DFT results

Formula  Symmetry  Case  experiment  Functional  Remark  Result
orthorhombic PdSi  -  -1.2% (100) biaxial strain  -  LAK  -  density of electronic states g(E) within roughly 0.2 eV on either side of the Fermi level 0.267 states/eV per atom
cubic ScZrRuRh  F-43m  -  -  revTPSS  -  density of electronic states g(E) within roughly 0.2 eV on either side of the Fermi level 0.340 states/eV per atom
trigonal NbSTe  P3m1  -  -  r2SCAN+rVV10  -  density of electronic states g(E) within roughly 0.2 eV on either side of the Fermi level 0.773 states/eV per atom
trigonal RuIr  P3m1  -  -  DFT (PBEsol)  -  density of electronic states g(E) within roughly 0.2 eV on either side of the Fermi level 0.866 states/eV per atom; directionally averaged bare plasma frequency 8.678 eV; ab-plane unscreened plasma frequency 9.457 eV; c-axis unscreened plasma energy 6.861 eV; mean ρ0 × λ over crystal directions 4.782 10⁻¹⁶ Ω m²; product of resistivity and electron mean free path in the ab plane 3.995 10⁻¹⁶ Ω m²
tetragonal BaAl2PtSi  I4mm  -  -  optB86b-vdW  -  density of electronic states g(E) within roughly 0.2 eV on either side of the Fermi level 0.446 states/eV per atom
triclinic AgSnF6  P-1  +1.5% (001) biaxial strain  -  LAK  -  density of electronic states g(E) within roughly 0.2 eV on either side of the Fermi level 0.610 states/eV per atom
tetragonal Ba3CoN2O  P4/mmm  -  -  HLE17  -  density of electronic states g(E) within roughly 0.2 eV on either side of the Fermi level 0.046 states/eV per atom; spin polarisation in the vicinity of the Fermi level -88.79 %; largest atomic spin magnetic moment 2.120 μ_B
hexagonal ScIrSi  P-62m  -  -  HSE06 hybrid DFT  -  density of electronic states g(E) within roughly 0.2 eV on either side of the Fermi level 0.235 states/eV per atom
tetragonal Pd2AuIn  P4/mmm  -  -  AM05  -  density of electronic states g(E) within roughly 0.2 eV on either side of the Fermi level 0.177 states/eV per atom; average band velocity magnitude at EF 5.971 10⁵ m/s
tetragonal Cu2VS4  P-42m  biaxially strained by +2.4% in the (001) plane, cell otherwise fixed  -  mBEEF  -  density of electronic states g(E) within roughly 0.2 eV on either side of the Fermi level 0.821 states/eV per atom
C16 Zr2Ni  -  -  -  DFT (PBEsol)  -  density of electronic states g(E) within roughly 0.2 eV on either side of the Fermi level 1.028 states/eV per atom
hexagonal Zn2C  P63/mmc  -  -  optB88-vdW  -  density of electronic states g(E) within roughly 0.2 eV on either side of the Fermi level 0.367 states/eV per atom
NbW7  P4/mmm  -  -  SCAN+rVV10  doubtful  density of electronic states g(E) within roughly 0.2 eV on either side of the Fermi level 0.351 states/eV per atom
hexagonal CaMg6La  P-6m2  -  -  r2SCAN-L  -  density of electronic states g(E) within roughly 0.2 eV on either side of the Fermi level 0.832 states/eV per atom
cubic Au3Cu  Pm-3m  [111] axis strained by -4.5%, remaining dimensions unchanged  -  TASK  doubtful  density of electronic states g(E) within roughly 0.2 eV on either side of the Fermi level 0.266 states/eV per atom; average band velocity magnitude at EF 10.12 10⁵ m/s
cubic MnRh  Pm-3m  +0.8% (110) biaxial strain  unstrained MnRh (tetragonal CuAu (L1_0) type, P4/mmm): ordered moment = 2.3 μB (for Mn, 77 K, neutron diffraction)  PBEsol+SOC  -  density of electronic states g(E) within roughly 0.2 eV on either side of the Fermi level 0.806 states/eV per atom; largest atomic spin magnetic moment 3.457 μ_B; largest single-atom μ_orb (magnitude) 0.025 μ_B
CrRh2  P63/mmc  +2% biaxial strain in the (11-20) plane, other dimensions held  -  HSE06 hybrid DFT  -  density of electronic states g(E) within roughly 0.2 eV on either side of the Fermi level 0.563 states/eV per atom; E_strain 19.75 meV per atom; mean biaxial stress (tension positive) 11.63 GPa
hexagonal W4Cu3  P6/mmm  -  -  LDA+SOC  -  density of electronic states g(E) within roughly 0.2 eV on either side of the Fermi level 0.734 states/eV per atom
tetragonal Ru2Pt  I4/mmm  -  -  DFT (PBEsol)  -  density of electronic states g(E) within roughly 0.2 eV on either side of the Fermi level 0.877 states/eV per atom; average band velocity magnitude at EF 5.440 10⁵ m/s; directionally averaged bare plasma frequency 7.731 eV; ab-plane unscreened plasma frequency 8.486 eV; c-axis unscreened plasma energy 5.940 eV; mean ρ0 × λ over crystal directions 5.346 10⁻¹⁶ Ω m²
orthorhombic Zr2Fe2Al  Immm  +3% uniaxial strain parallel to [100]  -  DFT (PBEsol)  -  density of electronic states g(E) within roughly 0.2 eV on either side of the Fermi level 0.755 states/eV per atom; E_strain 5.424 meV per atom; axial stress under uniaxial loading (tensile positive) 3.785 GPa
tetragonal Ir3Cu  P4/mmm  -  -  DFT-LDA  -  density of electronic states g(E) within roughly 0.2 eV on either side of the Fermi level 0.697 states/eV per atom; average band velocity magnitude at EF 5.372 10⁵ m/s
TaCuAl  Imma  -  -  r2SCAN meta-GGA  -  density of electronic states g(E) within roughly 0.2 eV on either side of the Fermi level 0.484 states/eV per atom; directionally averaged bare plasma frequency 3.744 eV; mean ρ0 × λ over crystal directions 15.42 10⁻¹⁶ Ω m²
Pt3Cd  Pm-3m  -  -  SG4  -  density of electronic states g(E) within roughly 0.2 eV on either side of the Fermi level 0.979 states/eV per atom
ScTiAl4  F-43m  on the lattice of ScHfAl4  -  DFT-LDA  -  density of electronic states g(E) within roughly 0.2 eV on either side of the Fermi level 0.521 states/eV per atom